With r2SCAN+rVV10, we obtain for a free-standing (110) film of 8 cation layers cut from monoclinic (P21/c) ZrO2 (with 1 × (O replaced by 2 Cl) on each face per 39 Å² cell) (remark: not checked against measurements) a mean interplanar spacing of cation planes 1 and 2 over both film surfaces, indexed from each surface inwards of 1.457 Å, a mean interplanar spacing of cation planes 2 and 3 over both film surfaces, indexed from each surface inwards of 2.159 Å, a mean interplanar spacing of cation planes 3 and 4 over both film surfaces, indexed from each surface inwards of 1.508 Å and a mean interplanar spacing of cation planes 4 and 5 over both film surfaces, indexed from each surface inwards of 2.134 Å.
Calculations on a free-standing (110) slab of tetragonal (P42/nmc) Hf0.5Zr0.5O2 with 6 cation layers (indexed on a 3.6 × 3.6 × 5.2 Å cell, Hf and Zr in alternate planes, 2×1 cell, bare, held to its symmetry) with r2SCAN+rVV10 (remark: not checked against measurements; keeps its phase only while its symmetry is held) yield a mean interplanar spacing of cation planes 1 and 2 over both film surfaces, indexed from each surface inwards of 2.593 Å, a mean interplanar spacing of cation planes 2 and 3 over both film surfaces, indexed from each surface inwards of 2.559 Å and a mean interplanar spacing of cation planes 3 and 4 over both film surfaces, indexed from each surface inwards of 2.548 Å.
Calculations on a vacuum-separated HfO2 (010) slab containing 6 cation planes and constructed from the non-centrosymmetric orthorhombic structure (space group Pca2_1) (P ∥ c, 1 HCl(ads) per face, 26 Å² cell) with r2SCAN+rVV10 (remark: not checked against measurements) yield a mean interplanar spacing of cation planes 1 and 2 over both film surfaces, indexed from each surface inwards of 2.292 Å, a mean interplanar spacing of cation planes 2 and 3 over both film surfaces, indexed from each surface inwards of 2.689 Å and a mean interplanar spacing of cation planes 3 and 4 over both film surfaces, indexed from each surface inwards of 2.316 Å.